r²SCAN run on LuAlO₃ (Imma), (121) slab, terminated by 2 O, with O beneath, from the bulk band edges finished: CBM depth below vacuum = 1.92 eV
r²SCAN run on AlN, nearest-neighbor Zr_Al–Zr_Al pair finished: relative energy of the most stable configuration found at 4.37 Å separation (q = +2, closest pair set to zero) = -0.19 eV
r²SCAN run on LiYbO₂ (I4₁/amd), (103) slab, Li-terminated, with O and O beneath finished: direction-averaged surface stress (tensile positive) = 0.4 N/m
r2SCAN+U run on LaMoO₄ (C2/c), (010) slab, terminated by 2 O, with La beneath finished: local moment on the molybdenum atoms nearest the surface = 0.45 μB
HSE run on CuAlTeSe (Cc), (111̄) slab, Cu-terminated, with Se beneath, from the bulk band edges finished: ionisation energy = 5.60 eV
r2SCAN+rVV10 run on AuAlSe₂ (Ibam), self-localized electron (remark: no self-trapped carrier was found) finished: trapping energy = 0.00 eV
PBE0 run on HfZrO₄ (Pc), nearest-neighbor La_Zr–Y_Zr pair, chemically ordered alloy finished: trap level Et − Ev (0/−2) = 1.45 eV
r²SCAN run on CrVO4-type InPO4 (Cmcm), neutral O vacancy, site 8f at 0 0.25 0.06, O-rich finished: ΔEf without atomic relaxation = 4.78 eV, net moment change = 0.0 μB
PBE0 run on monoclinic HfO2 (P21/c), S on O's site next to interstitial Li (remark: some electrons of S_O–Li_i(0) may be the host's own; a level of S_O–Li_i may be missing) finished: trap level Et − Ev (+1/0) = 5.65 eV
r²SCAN run on InF₂ (C2/c), (100) slab, terminated by a half layer of In, with F beneath finished: direction-averaged surface stress (tensile positive) = 0.1 N/m
r2SCAN with HSE06 band edges run on BiAl₂S₄ (P4/nnc), point defect F_S, defect formation energy minimized over growth conditions finished: defect formation energy with EF halfway between the VBM and CBM = 1.28 eV
r2SCAN+rVV10 with HSE06 band edges run on BaAgTeF (P4/nmm), point defect La_Ba, defect formation energy minimized over growth conditions (remark: further charges may be stable) finished: defect formation energy with EF halfway between the VBM and CBM = 0.68 eV
HSE run on alpha-Al₂O₃ (R3̄c), nearest-neighbor C_Al–Ge_Al pair (remark: C_Al–Ge_Al(-3) has rearranged away from the named sites; the host may rearrange around C_Al–Ge_Al(-3); the host may rearrange around C_Al(-2)) finished: E_bind (energy cost of separating the pair) for (C_Al–Ge_Al)⁻³ formed from C_Al⁻² + Ge_Al⁻¹ = 1.86 eV
r²SCAN run on beta-Ga₂O₃, nearest-neighbor C_O–Zr_Ga pair finished: relative energy of the most stable configuration found at 3.64 Å separation (q = -1, closest pair set to zero) = -0.23 eV
r2SCAN+U run on Ba2CoGe2O7 (P-421m), (100) surface, ending in half a plane of CoO over O finished: lowest empty surface level below the bottom of the conduction band = 0.54 eV, direction-averaged surface stress (tensile positive) = 0.1 N/m
r2SCAN with HSE06 band edges run on CsRb₂CdH₅ (I4/mcm), point defect In_Cd, assuming phase equilibrium with the bulk decomposition products finished: E_form at the VBM (q = +1) = -1.21 eV, E_form at the VBM (q = 0) = 1.54 eV, E_form at the VBM (q = -1) = 4.36 eV
r²SCAN run on B2 MnRh, (111) slab, Rh-terminated, with Mn beneath and, on the other side, Mn-terminated, with Rh beneath finished: surface energy γ̄ (mean of top and bottom surfaces) = 2.34 J m⁻², average isotropic surface stress (positive = tensile) = 1.5 N/m
r2SCAN with HSE06 band edges run on Hf₃N₄ (C2/m), point defect Hᵢ, defect formation energy minimized over growth conditions finished: E_form at the VBM (q = +1) = -0.79 eV, E_form at the VBM (q = 0) = 1.09 eV, E_form at the VBM (q = -1) = 3.62 eV
r2SCAN+U+rVV10 run on TiCl₃ (C2/c) finished: minimum Ti–Cl interatomic distance = 2.38 Å
r2SCAN with HSE06 band edges run on SrMg3SiN4 (I41/a), Sr vacancy (remark: further charges may be stable) finished: 300 K emission peak width (FWHM) for capture of a CBM electron by the -1 charge state = 0.50 eV
HSE run on Si, nearest-neighbor B_Si–V_Si pair finished: E_bind (energy cost of separating the pair) for Fermi energy at the valence band edge = 0.86 eV, E_bind (energy cost of separating the pair) for Fermi energy at mid-gap = 0.29 eV, E_bind (energy cost of separating the pair) for neutral defects = 0.86 eV
r²SCAN run on β1-Cu₃Al (Fm3̄m), Ba in dilute solid solution (remark: it replaces Al; with a chemical potential of -0.61 eV for the replaced atom) finished: solution energy relative to the elemental solute = 4.46 eV
r2SCAN+rVV10 run on Na₂CaP₂S₆·8H₂O (C2/c), (111̄) slab, S-terminated, with NaPS beneath, from the bulk band edges finished: CBM depth below vacuum = 2.43 eV
r²SCAN run on CuCrHfS₄ (Imma), (011) slab, terminated by a half layer of Cr, with Cu beneath, from the bulk band edges finished: CBM depth below vacuum = 4.38 eV